Computed values

* rhombohedral RuRh in R-3m: MACE-MPA-0 (machine-learned potential) ΔHf 0.07 eV per atom
* Si3Ge2Sn in P3m1, Bi substituting for Ge (next to 4 Si), under +1% of biaxial strain in the (0001) plane (on the ordered crystal's own axes), 1 in 8: PBEsol theoretical HOMO-LUMO gap 0.000 eV
* PbF2, (001)-cut slab, approximately 8 Å thick, with Cd on the outermost Pb sites: PBEsol valence band maximum below the vacuum level 7.28 eV
* orthorhombic Ge2NI in Pmn2_1: LDA (remark: doubtful: it includes the strain energy of another functional's geometry) ΔHf 0.02 eV per atom